Calculated properties

SOGGA gives La₄Fe₃CoSn₄N₄ [I4̄2m, tetragonal] (remark: doubtful: it includes the strain energy of another functional's geometry) an alloy formation enthalpy from the P4/nmm parent compounds LaCoSnN and LaFeSnN of 10.17 meV atom⁻¹.